We ran PET-OMAD-S (machine-learned potential) on LuYPCl (space group R3m) (remark: doubtful: it relaxed to a cell whose proportions differ from the given one's by over 8%) and found that its V/N is 21.3 Å^3/atom.
We ran r²SCAN on the (010) face of ordered W₀.₇₅Mo₀.₂₅Si₂ (space group Immm) (3.9 Å thick film) and found that its density of states within about 0.2 eV of the Fermi energy is 1.033 states/eV per atom.
We ran GGA-PBEsol on the (001) face of ordered Hf₀.₅Zr₀.₅O₂ (space group P2₁) (5.2 Å thick film) and found that its electron affinity χ is 1.60 eV.
When Ge_C× (site 1 of 2) in Si₆GeC₅ (space group P31m) (vs. pure elements, 36 atoms/cell) is calculated with SevenNet-l3i5+D3(BJ) (machine-learned potential), the formation energy E_f is 3.54 eV.
When the (101̄0) face of HgS (mercury(II) sulfide) (space group P6₃mc) (3.7 Å thick film) is calculated with GGA-PBE, the electron affinity χ is 4.91 eV.
We ran HSE06@PBE on O_F (4-fold site) in ordered Mg₀.₅Cd₀.₅F₂ (space group Cmmm) (+1.5% equibiaxial strain parallel to (010), a {110} plane of the underlying tetragonal lattice, O doping level 6.25%) and found that its theoretical highest occupied to lowest unoccupied eigenvalue gap is 3.600 eV, its total magnetization of the cell is 1 μB and its maximum local spin moment is 0.523 μB.
We ran GGA-PBEsol on Hg substituting for Al (4-fold site) in MgAl2S4 (space group Pnma) (1 in 8) and found that its cell parameter a is 12.55 Å, its cell length b is 7.101 Å, its unit-cell parameter c is 6.009 Å, its average distance from the impurity site to the 4 nearest atoms is 2.491 Å and its volume change per atom is 0.955 %.
We ran HSE06@PBE on V_Te× (site 5 of 9) in a sheet of Bi₅SbTe₉ (calculated in a cell of 30 atoms) and found that its valence band maximum below the vacuum level is 5.19 eV.